Calculated properties

Formula & Space group & System & Theory & Atomic volume [Å^3/atom] \\
\hline
TaGaO2 & R-3m & - & MACE-MPA-0 (machine-learned potential) & 14 \\
Ca1 Gd2 Ni1 O5 & No. 71 & - & DFT-PBEsol & 13 \\
Cd1 Mg1 Te2 & No. 115 & - & DFT-HSE06 & 35 \\
Cd1 Ni2 Ta1 & No. 123 & - & DFT-r2SCAN & 15 \\
Cl1 H1 Li2 & No. 166 & under biaxial strain of +3% in the (0001) plane & SCAN & 14 \\
Co1 Ti1 & No. 221 & -3.6% uniaxial deformation along [111] & DFT-PBEsol & 13 \\
copper(I) dicyanamide (CuC₂N₃) & No. 63 & - & rev-vdW-DF2 & 13 \\
C1 In1 Mo1 Ti1 & No. 186 & - & HISS & 14 \\
Au1 C2 Hf4 Zn1 & No. 187 & - & DFT-r2SCAN & 16 \\
Al4 Ni1 Rh1 Ru2 & No. 99 & - & DFT-PBEsol & 13 \\
Fe1 Pd2 Pt5 & No. 139 & external pressure of 1.5 GPa & DFT-PBEsol & 14 \\
Cu1 Ga1 O5 Sc2 & No. 156 & - & r2SCAN+rVV10 & 12 \\